## BaHgF4 [P4/mmm]
BLYP results
C44: -1.82 GPa

## Sc4Zr2Bi2ON [I4/mmm]
PET-OMat-S (machine-learned potential) results
C44: 20.04 GPa
ν (Hill average): 0.362

## Ga4Al2PSb5 [P3m1]
SevenNet-0 (machine-learned potential) results
C44: 16.42 GPa
ν (Hill average): 0.324
empirical Vickers hardness estimate: 2.721 GPa
longitudinal wave speed c_L in a polycrystal: 3.834 km s⁻¹
polycrystalline shear wave velocity: 1.956 km s⁻¹
θ_D^el: 213.4 K

## Sc2ZnO4 [R3m]
PET-OMat-S (machine-learned potential) results
C44: 54.51 GPa
ν (Hill average): 0.326
longitudinal wave speed c_L in a polycrystal: 7.411 km s⁻¹
polycrystalline shear wave velocity: 3.767 km s⁻¹
θ_D^el: 540.2 K